1. Hf$_{2}$FeCu [P4/mmm, no. 123]: DFT-r2SCAN v$_{L}$ (polycrystal) 4.088 km s⁻¹, transverse wave speed c$_{T}$ in a polycrystalline solid 1.996 km s⁻¹, Debye temperature from elastic constants 263.2 K
2. WMn$_{2}$Ga [P4/mmm, no. 123]: DFT-PBEsol v$_{L}$ (polycrystal) 5.808 km s⁻¹, transverse wave speed c$_{T}$ in a polycrystalline solid 3.178 km s⁻¹, Debye temperature from elastic constants 454.4 K